DFT results

PBEsol gives Ag2ClBr (Amm2) an average volume per atom of 21 Å³/atom.